crystal; case; theory; remark; Bader charge of the In atom [e]; total Bader charge of the ligands [e]; outward displacement of the In atom [Å]; length of the In atom's shortest bond to the surface [Å]; number of the In atom's remaining bonds to the surface
bare bixbyite In2O3(111); "top In atom (originally bonded to 5 O) carrying 2 tfac (the surface has 2 H on its O atoms; tfac = trifluoroacetylacetonate), 1.78 nm² cell"; r2SCAN+rVV10; a state may be metastable; 2.01; -1.55; 0.44; 2.08; 4